Within HSE06, Y6Ga3O2 (space group I4/mmm) is found to have a formation energy of -1.50 eV/atom.

ordered GaP0.5As0.5 (space group R-3m) was studied in PET-OMat-S+D3(BJ) (machine-learned potential), where its formation energy equals -0.19 eV/atom.